crystal; case; method; remark; Bader charge of the reacting Hf atom at the transition state [e]; Bader charge of the reacting H atom at the transition state [e]
amorphous HfO2 with 6.7×10¹⁴ OH/cm²; "reaction C3H9OSi* + H2O → C3H10OSi + OH* at a full inhibitor layer of (dimethylamino)trimethylsilane (bound by SiMe3(NMe2) + H* → SiC3H9* + C2H7N; 2.5 per nm²), 1.19 nm² cell"; r²SCAN+rVV10; one patch of a glass that a learned potential made; 2.76; 0.64